Crystal, Case, Theory, Remark, ⁷¹Ga quadrupole coupling constant (C_Q) [MHz], EFG asymmetry parameter η
amorphous InGaZnO4 generated with a cooling rate of 3 K/ps, "Ga atom (bonded to 5 O; 2.45 Å from the defect) at interstitial H (charge -1; as a hydroxyl; nearest metals In at 2.3 Å, Ga at 2.5 Å, In at 2.5 Å, Ga at 2.8 Å and Zn at 3.0 Å)", r²SCAN, "such values missed their lab check; a learned potential made the glass; metals trap two of the electrons, and in HSE06 such forms are almost never as stable as charge +1", 21.1, 0.29